| compound | space group | system | functional | remark | result |
|---|---|---|---|---|---|
| clean Ru(0001) | - | band of the Mo-F stretch of F bonded to Mo (one mode per cell) at the reacting site after the step MoF6 → MoF5* + F*, supercell cross-section 1.0 nm² | DFT (PBEsol) | not checked against measurements; the product may have lower forms | infrared intensity per cell for polarization perpendicular to the surface 52 km/mol |
| hydrolytic scission of the Si–Si bond of the silicon model cluster SiH2(SiH3)-SiH3 in water with F⁻ assistance | - | direct reaction in 1 M etchant without forming an adduct, 3 extra explicit solvent waters | ωB97M-V/SMD//B3LYP-D4 | this method missed its lab check | complexation free energy at 25 °C (reactant complex minus separated reactants) 29.8 kJ/mol; Gibbs free energy of the intermediate (bond cleaved, new group on the central atom) relative to the separated reactants at 25 °C 97.4 kJ/mol; ΔG of TS2 vs. separated reactants (H transfer, 25 °C) 101.5 kJ/mol; ΔG of the product complex vs. separated reactants (25 °C) -40.6 kJ/mol |
| N-for-O substitution in amorphous In-Zn oxide with 2 In to every 1 Zn | - | charge q = -1, nitride species, bond distances in Å: N-Zn 1.90, N-In 2.11, N-In 2.13, N-In 2.20 | r2SCAN meta-GGA | a learned potential made the glass | ω_max of the defect (harmonic, host fixed) 610 cm^-1; Bader partial charge on that nitrogen -1.52 e |
| elemental silver | Fm-3m | Ag-site Be at the energy barrier top for 1/6[11-2] shear on (111) | r2SCAN meta-GGA | - | net atomic charge of Be from Bader analysis, site nearest the fault plane 0.78 e; nearest-neighbour distance of Be at the site closest to the fault plane 2.747 Å; Bader charge of Be far from the fault 0.74 e; Be nearest-neighbour distance far from the fault plane 2.834 Å; V_rel (far from the fault) -7.0 Å³ |
| 6-atom Sb cluster on the Mo(110) surface | - | prior to any reaction with the substrate | RPBE | the same calculation in r2SCAN+rVV10 missed its lab check | energy of the heaped or upright form less the flat-lying form 3.84 eV |
| Si substituting for W at the coincidence interface of tetragonal WSi2(110) with Si-terminated 3C-SiC(111) | - | antisite at an W site, 2.8 Å from the interface plane, 0.71 nm² of interface per antisite, matching 4:9 surface unit cells, rotated 0.2°, SiC at -1.7% and -2.5% strain | r2SCAN meta-GGA | not checked against measurements; an idealized interface, with no sites tried inside the SiC | energy change on moving the solute from a substitutional site in bulk WSi2 to the segregation site -2.14 eV |
| the gas-phase dissociative electron attachment e⁻ + SiCpH2 → SiH2 + Cp⁻ | - | - | B2GP-PLYP-D3(BJ)//ωB97X-D3(BJ) | not checked against measurements | thermochemical reaction threshold ΔE(0 K) 0.29 eV |
| NiSnY | Pnma | r2SCAN-optimized geometry with lattice parameters b < a < c | r2SCAN meta-GGA | - | ballistic-limit conductance per cross-sectional area, current crossing the (001) plane 0.335 ×10¹⁵ S/m²; ballistic-limit conductance per cross-sectional area, current crossing the (100) plane 0.378 ×10¹⁵ S/m²; ballistic-limit conductance per cross-sectional area, current crossing the (010) plane 0.539 ×10¹⁵ S/m²; ballistic-limit conductance per cross-sectional area, current crossing the (110) plane 0.497 ×10¹⁵ S/m²; ballistic-limit conductance per cross-sectional area, current crossing the (101) plane 0.361 ×10¹⁵ S/m²; ballistic-limit conductance per cross-sectional area, current crossing the (011) plane 0.506 ×10¹⁵ S/m² |
| GaPPd5 | P4/mmm | crystal structure from r2SCAN | r²SCAN with spin–orbit coupling + Boltzmann transport with a constant mean free path | not checked against measurements; the lattice has imaginary phonons at 295 K in one or more functionals | orbital MR (B ⊥ I, Bλ = 100 T nm, three-axis average) 0.81 %; orbital MR (B ⊥ I, Bλ = 1000 T nm, three-axis average) 36 %; ordinary (orbital) longitudinal magnetoresistance averaged over three axes at a field–mean-free-path product of 100 T nm 0.22 %; ordinary (orbital) longitudinal magnetoresistance averaged over three axes at a field–mean-free-path product of 1000 T nm 8.6 % |
| reaction CH3C(CH)O* + O* → CH3C(C)O* + OH* on the Rh(111) surface | - | - | harmonic transition-state theory on RPBE//rev-vdW-DF2 | - | log10 of the forward rate constant in s⁻¹ at 200 °C, per site at unit coverages -2.9; log10 of the forward rate constant in s⁻¹ at 300 °C, per site at unit coverages -0.1; log10 of the forward rate constant in s⁻¹ at 400 °C, per site at unit coverages 1.8; 300 °C reverse rate constant per site at unit coverages, log10(k/s⁻¹) 3.5 |
| α-cristobalite SiO2(101) surface with 4.9 single silanol groups per nm² | - | C atom (in a molecule with no bond to the surface; bonded to 3 H and C) of intact adsorbed MeCHO, surface coverage 0.61 nm⁻² | HSE06 ΔSCF on r²SCAN+rVV10 geometries | its lab check passed, but had no case like this; at best metastable, as a reacted form is lower | C 1s binding energy (referenced to the vacuum level of the adsorbate-free surface, calibrated to one measured line) 291.47 eV |
| H-saturated Si0.5Ge0.5(100)-(2×1) with one H per dimerized surface atom | - | band of the rock of CH3 bonded to N (mixed with the antisymmetric deformation of CH3 bonded to N; the highest in wavenumber of 3 such; 3 modes per cell) at the reacting site after the step Si-H* + Hf(NMe2)4 → Si-Hf(NMe2)3* + HNMe2, supercell cross-section 1.2 nm² | DFT (PBEsol) | one random arrangement of the alloy; the product may have lower forms | harmonic vibrational frequency (intensity-weighted average) 1243 cm^-1 |